Crystal & Space group & System & Functional & Remark & Result \\
\hline
hydroxylated monoclinic HfO2 (-111) facet with 2.3 terminal OH and 2.3 μ-OH groups per nm² & - & surface Hf atom (bonded to 6 O, and to C of the adsorbate; 1.5 Å below the adsorbate-free surface's top heavy atom) beside intact adsorbed InMe3, coverage 0.76 per nm² & HSE06 ΔSCF on r2SCAN+rVV10 geometries & its lab check passed, but had no case like this; its calibration, in a metal, may not carry over; less sure for a transition metal in a compound & Hf 4f7/2 core-electron binding energy (CEBE) from the adsorbate-free substrate's vacuum level on a scale anchored to one measured line 21.27 eV \\
NbSi2 & P6422 & (11-21) surface, outer planes as cut: NbSi/Si/NbSi2/NbSi at depths of 0.0/0.1/0.4/0.8 Å & optB88-vdW//rev-vdW-DF2 & not checked against measurements & surface energy σ 2.0 J/m² \\
interstitial molecular N2 in amorphous In2O3 & - & at a site beside a void where it rests at charge 0 as an N2 molecule, with N bonded to no metal, and N bonded to no metal, Fermi level at the conduction band minimum, against N2 gas & HSE06 & a learned potential made the glass; not checked against measurements; without dispersion; one site in one model & defect formation energy E^f[X^q] for q = 0 1.54 eV \\
the gas-phase dissociative ionization e⁻ + SiH3(nBu) → SiH2(nBu) + H⁺ + 2 e⁻ & - & - & r2SCAN-D4//ωB97X-D3(BJ) & not checked against measurements & thermochemical onset at 0 K 17.35 eV \\
gas-phase dissociation SiMeBr → SiMe + Br & - & - & PBE0-D3(BJ)//ωB97X-D3(BJ) & not checked against measurements & 0 K bond dissociation energy 3.84 eV \\
amorphous GeS2 & - & reaction S-S + HF → S-F + H-S of one molecule with one S-S bond, at one 2.05 Å bond picked as typical, with the attacked S bonded to 1 S and 1 Ge, and the leaving S to 2 S at an angle of 107° to the bond, before the molecule comes & r2SCAN+rVV10 & a learned potential made the glass & atoms-in-molecules (AIM) charge on the S undergoing attack -0.34 e; leaving S Bader charge 0.02 e \\
C at O's lattice site in an m-HfO2(001) stack between Ti3AlC(001) electrodes & - & 1.5 Å from the electrode's outer plane at interface 1, at a site bonded to 2 Hf + 1 Ti, 7.5×10¹³ per cm² & HSE06 & one site in one model; the defect moves or rebonds away from this site; run without spin & number of electrons donated to the metal gate by the defect, Bader partitioning -1.21; q_B(C), the net Bader charge -2.33 e \\
bare non-crystalline InGaZnO4 & - & C atom (bonded to 2 H, C and Al; C-C 1.53 Å, C-Al 1.96 Å) of intact adsorbed AlEt3, coverage 0.86 per nm² & PBEsol ΔSCF on r2SCAN+rVV10 geometries & its lab check passed, but had no case like this; one small patch, and a learned potential made the glass; at best metastable, as a reacted form is lower & C 1s core-electron binding energy (CEBE) from the adsorbate-free substrate's vacuum level on a scale anchored to one measured line 289.15 eV \\
amorphous indium gallium oxide with an atomic In:Ga ratio of 1:2 & - & In atom (bonded to 6 O; to 5 O without the defect; 2.66 Å from the defect) at interstitial H (charge +1; as a hydroxyl; nearest metals Ga at 2.5 Å, Ga at 2.6 Å, In at 2.7 Å, Ga at 2.7 Å and In at 2.9 Å) & r2SCAN & not checked against measurements; a learned potential made the glass; includes a lasting rearrangement of the glass; without the cell's charged background, about 0.2 eV higher per unit of positive charge; with the core hole its sign may differ & In 1s binding energy shift without final-state effects, relative to the In average in the defect-free film 0.30 eV; In 1s BE shift (initial state only, same atom, defective minus pristine) -0.03 eV \\
H-terminated Si(100)-(2×1), one H per dimer atom & - & etch step (*Si)2(*SiH)SiH + CF2(g) → (*Si)(*SiH)SiH-CF2-*Si (CF2 inserting into the Si-Si back bond), 1.18 nm² cell & rev-vdW-DF2//r2SCAN+rVV10 & r2SCAN+rVV10 missed its lab check on barriers & E_a from the adsorbed state 0.16 eV; transition-state energy relative to the separated reactants 0.00 eV; energy barrier for the back reaction 1.68 eV; overall energy barrier (largest energy rise from any state to any later state) 0.16 eV \\
SiHOCH(CH2N(CH3)2)(CH3)(ad) → dmap(ad) + SiH(ad) on the Ni/Si termination of NiSi(111) & - & dmap: 1-dimethylamino-2-propoxide & rev-vdW-DF2 & this method missed its lab check; the surface itself rearranges; the saddle has no imaginary mode on a rigid slab; the barrier may be too low, as DFT didn't follow the whole path & activation energy from the adsorbed reactant 0.02 eV \\
layered hexagonal (held flat) Al0.75Sc0.25N with Gd on 2.08% of the cation sites & - & stress-free, one quasi-random Al35Sc12GdN48 cell & PBEsol & not checked against measurements & a-axis lattice constant 3.418 Å; lattice parameter c 4.263 Å \\
the aqueous cleavage of the Si-Si bond of SiHF2-SiH3 (a cluster model of silicon) by HF2⁻ & - & 3 further explicit waters, etchant at 1 mol/L, an alternative to the lowest path found, associative path & r2SCAN-D4/SMD//B3LYP-D4 & this method missed its lab check & maximum Gibbs energy rise from the reactants or any minimum to a later transition state at 25 °C 53.6 kJ/mol \\
beta-Si3N4 & - & (P_Si + C_Si) complex, charge 0, C1 symmetry, local vibrational mode: the 2nd highest of 4, mostly of atoms other than the defect's P and C, in a phonon gap & r2SCAN & - & kinetic energy distribution (KED) fraction for the most strongly contributing of 3 N atoms located 1.69 Å from the defect P 0.17; fractional contribution to the mode's kinetic energy from the 2nd largest contributor of 3 nitrogen atoms 1.69 Å from the defect's phosphorus 0.15; mode kinetic energy fraction on N at 1.46 Å from the defect's C 0.13; fraction of the mode's kinetic energy localized on the defect's P atom 0.08; fraction of the mode's kinetic energy on a nearby Si atom 0.03; proportion of the vibrational mode's kinetic energy carried by an N neighbour 1.69 Å away from the P of the defect (3rd greatest share of 3 such neighbours) 0.03 \\
gas-phase dissociative ionization e⁻ + SiH2(py) → SiH2 + pyridine⁺ + 2 e⁻ & - & py: pyridine & ωB97M-V//ωB97X-D3(BJ) & not checked against measurements & thermochemical onset at 0 K 10.36 eV \\
α-cristobalite SiO2(101) with 4.9 single silanols per nm² & - & band of the O-H stretch of OH bonded to Hf (the 2nd highest in wavenumber of 3 such; one mode per cell) at the reacting site before the step Hf-O-H* + HfCl4 → Hf-O-HfCl3* + HCl (earlier: HfCl4 binds at O-H and loses Cl as HCl, then H2O replaces the grafted group's Cl with OH, releasing HCl (three times)), 1.6 nm² cell & r2SCAN+rVV10 & - & mean bond distance of the stretching bonds 0.959 Å; bond-projected interatomic force constant in Cartesian coordinates 51.2 eV/Å² \\
the aqueous cleavage of the Si-O bond of Si(OH)3-OB(OH)2 (a cluster model of borosilicate glass) by HF2⁻ & - & 3 further explicit waters, etchant at 1 mol/L, an alternative to the lowest path found, associative path & r2SCAN-D4/SMD//B3LYP-D4 & this method missed its lab check & maximum Gibbs energy rise from the reactants or any minimum to a later transition state at 25 °C 32.0 kJ/mol \\
TiSi2 & Fddd & free-standing 0.64 nm thick (001) film, with a the shortest axis and c the longest, 3 atomic layers, with 5.1 F atoms/nm² adsorbed in an ordered layer on the top face & PBEsol on rescaled r2SCAN geometries & functionals differ widely on its moments & density of states at the Fermi energy per conductor atom 0.703 states/(eV atom) \\
elementary step NH* + O* → OH* + N* on CoSi(100) with mixed Co/Si termination & - & - & harmonic transition-state theory on RPBE//rev-vdW-DF2 & - & log10(k_f/s⁻¹) at 200 °C, per site at unit coverages 3.8; log10(k_f/s⁻¹) at 300 °C, per site at unit coverages 5.4; log10(k_f/s⁻¹) at 400 °C, per site at unit coverages 6.6; log10 of the reverse rate coefficient in s⁻¹ per surface site at 300 °C, for unit coverages of the reacting species 7.5 \\
amorphous In-Ga-Zn-O (In:Ga:Zn = 1:2:1) & - & Zn atom (bonded to 4 O at 1.95 to 2.01 Å), defect-free, quenched sample 4 & HSE06 on r2SCAN geometries & such values missed their lab check; a learned potential made the glass & nuclear quadrupole coupling constant C_Q of ⁶⁷Zn -17.6 MHz \\
clean tungsten (110) surface & - & reaction [C3H9O3Si]* + HfCl4 → Cl* + [C3H9O3Si]HfCl3* at a full inhibitor layer of trimethoxy(phenyl)silane (bound by SiPh(OMe)3 → SiC9H13O3* + ½ H2; 1.3 per nm²), 1.48 nm² cell & rev-vdW-DF2//r2SCAN+rVV10 & not checked against measurements; a lower path may exist; the top may be a constrained point on the way into the layer & transition-state energy relative to the separated reactants -0.75 eV \\
the gas-phase reaction RuCp(allyl)(CO) → RuCp(allyl) + CO & - & - & a collision-limit estimate on CCSD(T)//PBE0-D3(BJ) & not checked against measurements & maximum possible log10 k∞ at 200 °C, k∞ in s⁻¹ -4.3; maximum possible log10 k∞ at 300 °C, k∞ in s⁻¹ -0.3; maximum possible log10 k∞ at 400 °C, k∞ in s⁻¹ 2.4 \\
CCHCHCHC* dissociation to CCHCHCC* + H* at the (10-15) surface of ruthenium & - & - & harmonic transition-state theory on RPBE//rev-vdW-DF2 & - & log10 of the forward rate coefficient in s⁻¹ at 200 °C 4.6; log10 of the forward rate coefficient in s⁻¹ at 300 °C 6.1; log10 of the forward rate coefficient in s⁻¹ at 400 °C 7.2; log10 of the reverse rate coefficient in s⁻¹ per surface site at 300 °C, for unit coverages of the reacting species 6.5 \\
tetragonal (P42/nmc) Hf0.5Zr0.5O2 co-doped with 12.5 at.% Ga and 12.5 at.% Nb (cation basis) & - & stress-free, one quasi-random Hf12Zr12Ga4Nb4O64 cell & r2SCAN+rVV10 & the tetragonal cell is distorted, and is tetragonal only on average & average volume per cation 33.23 Å³ \\